Simulation summary

Formula & Space group & System & Functional & Remark & Result \\
\hline
gaseous SiF2Cl⁺ & - & singlet, cation of: chlorodifluorosilyl radical & ωB97X-D3(BJ) & - & q_Hirshfeld(Si) 0.95 e; per-atom F Hirshfeld charge -0.07 e; q_Hirshfeld(Cl) 0.19 e \\
wurtzite AlN & P63mc & As on Al's site, charge +1, spin 1/2, about Cs symmetry, nucleus: Al with 4 N at 1.87 to 1.91 Å, 1.91 Å from the atom with the most spin & DFT-HSE06 & this charge is never the stable one; the isotropic part lacks core polarization & ²⁷Al principal hyperfine constant A_ii (smallest in magnitude) -6.64 MHz; intermediate-magnitude principal component of A(²⁷Al) -8.41 MHz; ²⁷Al principal hyperfine constant A_ii (largest in magnitude) -9.19 MHz \\
ScRu6P4 & P-6m2, hexagonal & after r2SCAN structural relaxation & DFT-HSE06 & - & ρ₀λ product along a (constant mean free path approximation) 50.3 ×10⁻¹⁶ Ω m²; product of bulk resistivity and electron mean free path for current along c, with constant mean free path 9.49 ×10⁻¹⁶ Ω m²; constant-mean-free-path ρλ (harmonic mean over the three principal axes) 20.7 ×10⁻¹⁶ Ω m² \\
porous OSG (SiCOH) network of composition Si27C18O45H54 with three Si atoms for every two methyl groups & - & one CH4 molecule, at the limiting aperture of a single model cell, centered 2.79 Å from the closest atom of the undeformed glass, with a nearest contact of 2.40 Å from diffusant H to network H & transition-state theory on r2SCAN+rVV10 & not checked against measurements; the glass is a bond-switching model; what the saddle joins is unconfirmed; one of the path's saddles is unconfirmed, so the barrier may be too low; a lower path may be missing; the top is approximate, as no saddle converged; uncertain by an order of magnitude or more; a real film may be far more permeable & cell-specific log10 permeability (mol/(m s Pa), dilute gas, T = 25 °C) -12.1; cell-specific log10 permeability (mol/(m s Pa), dilute gas, T = 200 °C) -12.6; cell-specific log10 permeability (mol/(m s Pa), dilute gas, T = 400 °C) -12.7 \\
tetragonal P42/nmc Hf0.5Zr0.5O2 with In and Ta substituting 12.5% and 12.5% of the cations, respectively & - & cell and ions relaxed to zero stress, single Hf12Zr12In4Ta4O64 SQS cell & DFT (LDA) & not checked against measurements & shortest lattice parameter of the pseudocubic cell 5.024 Å; intermediate pseudocubic lattice parameter 5.034 Å; longest cell edge in the pseudocubic setting 5.150 Å \\
clean InP(110) with adsorbed TiCl4 & - & not dissociated, surface concentration 0.68E14 cm-2 & r2SCAN+rVV10 & - & surface deformation energy 0.65 eV; E_def(adsorbate) 2.83 eV; interaction energy of the deformed adsorbate and surface -4.75 eV; nonlocal dispersion component of E_ads -0.45 eV; change in vibrational zero-point energy (ZPE) due to adsorption 0.01 eV; largest harmonic wavenumber of the adsorbed species 410 cm-1 \\
InGaZnO4 (amorphous, low density, 5.24 g/cm³) & - & O atom (bonded to 2 Ga and 1 Zn; 3.88 Å from the defect) at interstitial H (charge -1; as H on metal; nearest metals Ga at 1.5 Å, Zn at 2.7 Å, Ga at 2.8 Å, Ga at 3.0 Å and In at 3.0 Å) & HSE06 on r2SCAN geometries & such values missed their lab check; a learned potential made the glass; usually not the lowest form at this charge & ¹⁷O quadrupole coupling C_Q (eQV_zz/h) 5.02 MHz \\
hydroxylated (-111) surface of monoclinic HfO2 with 2.3 terminal and 2.3 bridging OH groups per nm² & - & C atom (bonded to O and 2 C, and to O of the surface) of intact adsorbed acetone, adsorption density 0.76 nm⁻² & r2SCAN on r2SCAN+rVV10 geometries & a bond of the surface opens & C Bader charge (ground state) 1.04 e; Q_Bader of C (final state, incl. core-hole charge) -0.08 e; Bader electrons gained by the adsorbate upon core-hole creation (overestimates the charge transfer) 0.53 \\
amorphous In-Ga-Zn oxide (In:Ga:Zn = 3:1:2) & - & O atom (bonded to 1 In, 1 Ga and 2 Zn; 2.68 Å from the defect) at an O vacancy holding two H (charge +2; as one H on metal and a hydroxyl; the missing O was bonded to 1 In, 1 Ga and 2 Zn; nearest metals Zn at 1.7 Å, Ga at 2.0 Å, Zn at 2.1 Å, In at 3.0 Å and Ga at 3.4 Å) & DFT-r2SCAN & not checked against measurements; a learned potential made the glass; includes a lasting rearrangement of the glass; without the cell's charged background, about 0.2 eV higher per unit of positive charge; with the core hole its sign may differ & initial-state O 1s binding energy relative to the average for oxygen in the defect-free film 0.50 eV; initial-state O 1s core-level shift (CLS) from the same atom's binding energy in the pristine structure 0.13 eV \\
Ag at the Σ3 (112)[1-10] CTB in BCC Mo & - & substitutional at Mo site, 8.22 solute atoms/nm² & DFT-r2SCAN & the solute changed the boundary's structure & nearest-neighbour Ag–Ag spacing (minimum) 2.73 Å; shortest Ag–Mo interatomic distance 2.76 Å; QTAIM (Bader) atomic charge of the Ag solute -0.46 e; GB expansion along the plane normal, referenced to the clean GB 0.15 Å \\
clean Pt(111) & - & reaction Cl* + SiMe3* → SiMe3Cl (ligand's removal by a reducing agent's fragment; following SiMe3Cl → SiMe3* + Cl*; the grafted Si is bonded to one Pt of the surface), 1.07 nm² surface cell & r2SCAN+rVV10 & its electronic state is in doubt & ZPVE correction to the activation barrier -0.01 eV; ΔE_ZPE of the reaction, with the products at infinite separation 0.02 eV \\
gaseous W(CO)(PH3)⁺ & - & sextet, cation of: carbonyl(phosphine)tungsten & r2SCAN-D4//ωB97X-D3(BJ) & - & electronic energy of the quartet relative to the sextet 0.05 eV \\
vapor-phase ligand metathesis of NbBr5 with SiH2Cl2 giving NbBr4Cl and SiH2BrCl & - & - & transition-state theory with Eckart tunneling on ωB97M-V//ωB97X-D3(BJ) & not checked against measurements & common logarithm of the high-pressure limiting rate coefficient in cm³ molecule⁻¹ s⁻¹ at 100 °C -25.3; common logarithm of the high-pressure limiting rate coefficient in cm³ molecule⁻¹ s⁻¹ at 200 °C -23.2; common logarithm of the high-pressure limiting rate coefficient in cm³ molecule⁻¹ s⁻¹ at 300 °C -21.8; common logarithm of the high-pressure limiting rate coefficient in cm³ molecule⁻¹ s⁻¹ at 400 °C -20.7 \\
amorphous In-Ga-Zn oxide (In:Ga:Zn = 1:2:1) & - & O atom (bonded to 2 Ga and 1 Zn; to 1 In, 2 Ga and 1 Zn without the defect; 3.04 Å from the defect) at interstitial H (charge -1; as H on metal; nearest metals Zn at 1.6 Å, In at 1.9 Å, Ga at 2.8 Å, In at 2.9 Å and In at 2.9 Å) & DFT-r2SCAN & such values missed their lab check; a learned potential made the glass; usually not the lowest form at this charge & ¹⁷O quadrupole coupling C_Q (eQV_zz/h) 4.44 MHz; EFG tensor asymmetry 0.42 \\
zirconium dodecaboride & Fm-3m, cubic & after r2SCAN structural relaxation & r2SCAN + Boltzmann transport with a constant mean free path & this method missed its lab check & weak-field ordinary Hall coefficient at 295 K -2.30 ×10⁻¹⁰ m³/C \\
gas-phase reaction W((CH3)3CN)2(N(CH3)2)2 → W((CH3)3CN)2(CH3NCH2) + HN(CH3)2 & - & - & r2SCAN-D4//PBE0-D3(BJ) & not checked against measurements; a species has a lower, rearranged form & heat of reaction, ΔH, at 298 K 270.9 kJ mol⁻¹ \\
FSG (SiOF) with 7 at.% F (modeled as Si36F8O68) & - & one Ar atom, at rest in the lowest-energy site of one cell, centered 3.35 Å from the nearest atom of the pristine glass, shortest contact Ar–O 3.36 Å & r2SCAN+rVV10 & the glass is a bond-switching model & q_Bader(Ar) 0.00 e; maximum displacement d_max of any glass atom 0.01 Å; strain energy of the glass network 0.00 eV \\
Al,Ta-codoped polar orthorhombic ZrO2 (Pca2₁) with 3.12% Al and 3.12% Ta on the cation sites & - & cell and ions relaxed to zero stress, single Zr30AlTaO64 SQS cell & r2SCAN+rVV10 & - & mean Al charge state from Bader partitioning, positive for electron loss 2.60 e; mean Zr charge state from Bader partitioning, positive for electron loss 2.69 e; mean Ta charge state from Bader partitioning, positive for electron loss 3.04 e; mean O charge state from Bader partitioning, positive for electron loss -1.35 e \\
Si(001)-(2×1) with H on the surrounding sites and one As atom in the nearest non-bonded equivalent top-layer site & - & reaction Cl* + H* → HCl(g) (recombinative desorption) at the two atoms of one dimer (Si-Cl and Si-H), As site unoccupied by H, 2.36 nm² periodic cell & r2SCAN+rVV10 & not checked against measurements & net reaction energy to the desorbed, separated products 3.05 eV; energy of reaction to the adsorbed products (desorption not included) 2.74 eV; product desorption energy 0.31 eV \\
antiparallel BL HfSe2 in the AbC AcB → AbC BaC sliding transition & - & anion sites in capitals, lowest plane first, at a biaxial strain of +4% & HSE06-D3(BJ) on r2SCAN+rVV10 geometries & not checked against measurements & change in the electrostatic potential step (top vacuum minus bottom vacuum) -48.2 mV; reversible 2D polarisation P_⊥ (half the absolute change in perpendicular dipole moment per unit area) 0.213 pC/m \\
gas-phase protolysis Ru(C2H5)Cp(CO)2 + CH3OH → Ru(CH3O)Cp(CO)2 + C2H6 & - & - & transition-state theory with Eckart tunneling on PW6B95-D3(BJ)//ωB97X-D3(BJ) & the same calculation in ωB97M-V missed its lab check on rates & common logarithm of the high-pressure limiting rate coefficient in cm³ molecule⁻¹ s⁻¹ at 100 °C -43.6; common logarithm of the high-pressure limiting rate coefficient in cm³ molecule⁻¹ s⁻¹ at 200 °C -37.5; common logarithm of the high-pressure limiting rate coefficient in cm³ molecule⁻¹ s⁻¹ at 300 °C -33.5; common logarithm of the high-pressure limiting rate coefficient in cm³ molecule⁻¹ s⁻¹ at 400 °C -30.7 \\
NO adsorbed on Sc/Si-terminated ScSi(010) (axes c < a < b) & - & - & RPBE//rev-vdW-DF2 & the same calculation in rev-vdW-DF2 missed its lab check & E_ads (negative if bound) -2.65 eV; formation energy E_f with respect to gaseous NH3, H2O and H2 1.44 eV \\
S substituting for Mo at the coincidence interface of tetragonal MoSi2(110) with N-terminated TiN(111) & - & most stable site, one solute atom per 0.71 nm², matched at 4:9 surface cells, rotated by 0.1°, TiN strained by 0.9% and 0.6% & DFT-r2SCAN & an idealized interface, with no sites tried inside the TiN & shortest S-Si distance from the solute 2.21 Å; shortest S-Mo distance from the solute 2.53 Å; shortest S-N distance from the solute 2.60 Å; QTAIM charge of the S solute -1.23 e; Voronoi volume of the S solute 15.2 Å³ \\
amorphous SiO2 with a surface OH density of 4.1 nm⁻² & - & Si atom (in Cl5Si2; bonded to 2 Cl and Si, and to O of the surface) of the adsorbed product of the step O-H* + Si2Cl6 → O-Si(SiCl3)Cl2* + HCl (SiCl3 = trichlorosilyl), adsorption density 0.69 nm⁻² & r2SCAN ΔSCF on r2SCAN+rVV10 geometries & its lab check passed, but had no case like this; one small patch, and a learned potential made the glass; the surface is metastable, as it has a lower form; the product may have lower forms & Si 2p3/2 core ionization energy (relative to the vacuum level of the surface with no adsorbate, calibrated using one experimental peak) 108.57 eV; Si 2p3/2 relative binding energy (substrate line set to zero) -0.29 eV; initial-state contribution to the Si 2p3/2 core-level shift relative to the substrate peak 0.28 eV; ΔBE_final(Si 2p3/2) vs. substrate peak -0.57 eV \\